Computed values

compound	symmetry	case	functional	remark	result
SiO2 on 4H-SiC(11-20)	-	C atom (bonded to 3 Si at 1.77 to 1.79 Å; 2.2 Å from the defect's centre; 0.7 Å into the 4H-SiC from the interface) at a Si vacancy with added 2 H (charge -2; 2.2 Å into the 4H-SiC from the interface) in a stack	r2SCAN ΔSCF on HSE06 geometries	atoms' shifts narrowly missed their lab check; one small model of the interface	C 1s chemical shift relative to the same atom in the absence of the defect -2.73 eV
a 2-atom Fe cluster on monolayer 1T-HfS2	-	lowest form found, unreacted with the surface	rev-vdW-DF2	the same calculation in r2SCAN+rVV10 missed its lab check; rests on an intact structure that is metastable against reacting with the surface	island binding energy per atom with respect to well-separated adatoms (> 0 if bound) -0.45 eV; adatom detachment energy (one atom, final state an isolated adatom) -0.89 eV; E<sub>form</sub> per atom (vs. bulk metal) 1.59 eV; binding energy per atom relative to free atoms (positive = bound) 3.44 eV
amorphous Ga-Zn oxide (Ga:Zn = 5:1)	-	O atom (bonded to 2 Ga and 1 Zn at 1.83 to 1.95 Å) (the lower in coupling of 2 such), defect-free, quenched sample 8	r2SCAN with semicore states	such values missed their lab check; a learned potential made the glass	¹⁷O QCC (C_Q) 4.55 MHz
RhH(CO)<sub>4</sub>* dissociation to Rh(CO)<sub>4</sub>* + H* on CO/Rh(111) with 7.9 CO species/nm²	-	lateral cell area: 1.01 nm²	rev-vdW-DF2	this method missed its lab check on clean surfaces' barriers; only an estimate, as no saddle converged	E<sub>TS</sub> − E(gas-phase reactant) -2.43 eV
clean wz-ZnO(10-10) surface	-	ordered monolayer of the carboxylic acid C11H5F17O2 (R-COOH → RCOO* + H*, R = 1H,1H,2H,2H-perfluorodecyl, H* on a surface anion), surface density 1.99 molecules per nm², 1 in each cell	rev-vdW-DF2	this kind of calculation missed its lab check; such tilts were far too large	chain tilt angle from the surface normal 63 °
S monomer on monolayer MoTe<sub>2</sub>	-	-	rev-vdW-DF2	the same calculation in r2SCAN+rVV10 missed its lab check on barriers; assumes that the spin changes freely along the path	E<sub>a</sub> for hopping along the fast-diffusion direction 1.070 eV
Ti(OiPr)4 adsorbed on fluorinated bixbyite In2O3(111), with 3.4 bridging F per nm²	-	coverage 0.56 per nm², intact	rev-vdW-DF2//r2SCAN+rVV10	not checked against measurements; a bond of the surface opens	ΔE<sub>ads</sub> (negative means binding) -2.23 eV
HfO<sub>4</sub>Si	I4<sub>1</sub>/amd	(Al<sub>Si</sub>–P<sub>Si</sub>) defect complex, charge -1, spin 1/2, about C1 symmetry, nucleus: O with 1 P at 1.60 Å and 2 Hf at 2.20 to 2.33 Å, 1.6 Å from the atom with the most spin	hybrid DFT (HSE06)	this charge is never the stable one	¹⁷O Fermi contact term -22.2 MHz; ¹⁷O anisotropic HFCC A<sub>aniso</sub> (A∥ = A<sub>iso</sub> + 2A_aniso) -4.61 MHz; ¹⁷O quadrupole coupling constant -5.98 MHz; EFG asymmetry parameter η 0.38; net spin within the atom's Voronoi cell 0.029 electrons; integrated s spin density inside the atomic PAW sphere 0.002 electrons